Computed values

We ran AM05 on TiMoCSi in R3m and found that its theoretical electronic band gap is 0.0 eV.
When rhombohedral BaCdF4 in R-3m, #166 is calculated with HSE06 hybrid DFT, the theoretical electronic band gap is 6.0 eV.
When tetragonal GeS4Sb2 in I-4m2, #119 is calculated with HSE06 hybrid DFT, the theoretical electronic band gap is 0.0 eV.
We ran HSE06@PBE on trigonal Cd3Mg3S5Se in P3m1, #156 (+6.75% shear strain between [1-100] and [11-20]) and found that its theoretical electronic band gap is 2.4 eV.
We ran HSE06@PBE on rhombohedral HgSSeZn in R3m, #160 (-1.5% biaxial strain in the (0001) plane) and found that its theoretical electronic band gap is 1.2 eV.
When orthorhombic AlGa3Mn4 in Pmmm, #47 (on the lattice of Ti4Ga3Al) is calculated with WC, the theoretical electronic band gap is 0.0 eV.
When a sheet of CdCl2 (cadmium chloride) (-0.8% biaxial strain in its plane) is calculated with DFT (PBEsol), the theoretical electronic band gap is 4.0 eV.
When BaMg2Bi2 in P-3m1 (+2.4% uniaxial strain along [0001], other dimensions held) is calculated with DFT (PBEsol), the theoretical electronic band gap is 0.5 eV.
Experiment gives unstrained YbSe (Fm-3m) an optical gap of 1.5 eV (optical absorption). We ran r²SCAN0 on YbSe in Fm-3m (on the lattice of YbS) and found that its theoretical electronic band gap is 1.3 eV.
When a sheet of WMoSe3Te is calculated with HSE03, the theoretical electronic band gap is 1.7 eV.
When Sr2AlSbO6 in Fm-3m is calculated with DFT (PBE), the theoretical electronic band gap is 1.9 eV.
When Cd2HgSTe2 in Imm2 (-0.8% uniaxial strain along [001]) is calculated with HSE06 hybrid DFT, the theoretical electronic band gap is 0.7 eV.